Crystal  Space group  Method  Remark  Mixing enthalpy with respect to I4/mcm SrRuO3 and I4/mcm SrZrO3 [meV/atom]
Sr2ZrRuO6  I4/m  LDA  doubtful: it includes the strain energy of another functional's geometry  -11.41